Simulation summary

Compound	Symmetry	Theory	Result
CoPd3Au	Cm	r²SCAN	minimum Pd–Pd interatomic distance 2.64 angstrom; first-neighbor distance r(Co–Pd) 2.66 angstrom; first-neighbor distance r(Pd–Au) 2.67 angstrom; first-neighbor distance r(Co–Au) 2.72 angstrom
SrCa2AgN	P4/mmm	r²SCAN+rVV10	first-neighbor distance r(Ca–N) 2.42 angstrom; first-neighbor distance r(Sr–N) 2.62 angstrom; first-neighbor distance r(Sr–Ag) 3.42 angstrom
PdNiSi2	Pmc21, no. 26	r²SCAN	first-neighbor distance r(Ni–Si) 2.30 angstrom; first-neighbor distance r(Pd–Si) 2.40 angstrom
IrHgTlF6	P-31c, no. 163	r²SCAN	first-neighbor distance r(Ir–F) 1.99 angstrom; first-neighbor distance r(Hg–F) 2.37 angstrom; first-neighbor distance r(Tl–F) 2.74 angstrom
NbGaSr4O8	P21/c, no. 14	r²SCAN	first-neighbor distance r(Ga–O) 1.82 angstrom; first-neighbor distance r(Nb–O) 1.90 angstrom; first-neighbor distance r(Sr–O) 2.39 angstrom
Ca2Pd3AgAl4	P-4m2	r²SCAN	first-neighbor distance r(Pd–Al) 2.46 angstrom; first-neighbor distance r(Ag–Al) 2.55 angstrom; first-neighbor distance r(Ca–Pd) 3.32 angstrom
Ga2Os	Fddd, no. 70	r²SCAN	first-neighbor distance r(Os–Ga) 2.57 angstrom
Ti4AuZnC2	P-6m2	r²SCAN	first-neighbor distance r(Ti–C) 2.11 angstrom; first-neighbor distance r(Ti–Zn) 2.85 angstrom; first-neighbor distance r(Ti–Au) 2.86 angstrom
BaZrP2O8	P-3, no. 147	r²SCAN	first-neighbor distance r(P–O) 1.51 angstrom; first-neighbor distance r(Zr–O) 2.07 angstrom; first-neighbor distance r(Ba–O) 3.01 angstrom
TmSm2Rb3Te6	C2/m, no. 12	r²SCAN+rVV10	first-neighbor distance r(Tm–Te) 3.07 angstrom; first-neighbor distance r(Sm–Te) 3.14 angstrom; first-neighbor distance r(Rb–Te) 3.60 angstrom
Au4Zn3Al	I4/mmm	r²SCAN	first-neighbor distance r(Au–Al) 2.72 angstrom; first-neighbor distance r(Au–Zn) 2.72 angstrom
Zn2MgSr	Pnma, no. 62	r²SCAN	minimum Zn–Zn interatomic distance 2.55 angstrom; first-neighbor distance r(Mg–Zn) 2.81 angstrom; first-neighbor distance r(Sr–Zn) 3.28 angstrom
Zr2NiS4	Fd-3m, no. 227	r²SCAN	first-neighbor distance r(Ni–S) 2.21 angstrom; first-neighbor distance r(Zr–S) 2.58 angstrom
BiCuSrAs	P4/nmm, no. 129	r²SCAN+rVV10	first-neighbor distance r(Cu–As) 2.50 angstrom; minimum Bi–Bi interatomic distance 3.06 angstrom; first-neighbor distance r(Sr–Cu) 3.23 angstrom
Al3Be2NiHf3	P-62m, no. 189	r²SCAN	first-neighbor distance r(Be–Al) 2.43 angstrom; first-neighbor distance r(Ni–Al) 2.50 angstrom; first-neighbor distance r(Hf–Ni) 2.64 angstrom
Zn2PdCa8	C2/m, no. 12	r²SCAN	first-neighbor distance r(Ca–Zn) 3.05 angstrom; first-neighbor distance r(Ca–Pd) 3.07 angstrom
Pd3IrHf4	Pm, no. 6	r²SCAN	first-neighbor distance r(Hf–Ir) 2.69 angstrom; first-neighbor distance r(Hf–Pd) 2.71 angstrom
Ga2InCeI6	R3, no. 146	r²SCAN+U	first-neighbor distance r(Ce–I) 3.14 angstrom; first-neighbor distance r(Ga–I) 3.23 angstrom; first-neighbor distance r(In–I) 3.45 angstrom
CdCu2F8	I422, no. 97	r²SCAN	first-neighbor distance r(Cu–F) 1.76 angstrom; first-neighbor distance r(Cd–F) 2.32 angstrom
Y6CO5	C2/m	r²SCAN	first-neighbor distance r(Y–C) 2.39 angstrom; first-neighbor distance r(Y–O) 2.41 angstrom
TcZr2	Cmcm, no. 63	r²SCAN	first-neighbor distance r(Zr–Tc) 2.70 angstrom
Fe2MoV	P4/mmm, no. 123	r²SCAN	first-neighbor distance r(V–Fe) 2.53 angstrom; first-neighbor distance r(Mo–Fe) 2.63 angstrom
PuRaO4	Pbcm, no. 57	r²SCAN+U	first-neighbor distance r(Pu–O) 1.86 angstrom; first-neighbor distance r(Ra–O) 2.79 angstrom
AgTe5	Cm, no. 8	r²SCAN+rVV10	first-neighbor distance r(Ag–Te) 2.69 angstrom; minimum Te–Te interatomic distance 2.74 angstrom